r2SCAN+rVV10 gives RbSe$_{2}$V [No. 70] a gap slope with pressure of -29.0 meV/GPa, a computed gap slope with log volume of 0.51 eV, a computed least direct gap slope with log volume of 0.40 eV, a log moment slope with log volume of 0.41 and a hydrostatic bulk modulus of 17.7 GPa.
r²SCAN gives RuSeTe [No. 198] a gap slope with pressure of -10.1 meV/GPa, a computed gap slope with log volume of 1.33 eV, a computed least direct gap slope with log volume of 0.86 eV and a hydrostatic bulk modulus of 131 GPa.
r²SCAN gives O$_{9}$P$_{3}$Ru [No. 14] a gap slope with pressure of 15.8 meV/GPa, a computed gap slope with log volume of -0.75 eV, a computed least direct gap slope with log volume of -0.58 eV, a log moment slope with log volume of 0.09 and a hydrostatic bulk modulus of 47.4 GPa.
r2SCAN+rVV10 gives Ba$_{2}$SnTe$_{3}$ [No. 15] a gap slope with pressure of -98.5 meV/GPa, a computed gap slope with log volume of 3.13 eV, a computed least direct gap slope with log volume of 3.10 eV and a hydrostatic bulk modulus of 31.8 GPa.